Computed values

hybrid DFT (HSE06) gives a pair made of substitutional indium and oxygen in an interstitial position in c-elemental silicon (charge 0, spin 1/2, about Cs symmetry, nucleus: Si with 1 O at 1.64 Å and 3 Si at 2.33 to 2.35 Å, 3.18 Å from the atom with the most spin) (remark: the isotropic part lacks core polarization) a principal ²⁹Si hyperfine value (smallest in size) of -12.8 MHz, a principal ²⁹Si hyperfine value (middle in size) of -12.9 MHz and a principal ²⁹Si hyperfine value (largest in size) of -18.3 MHz.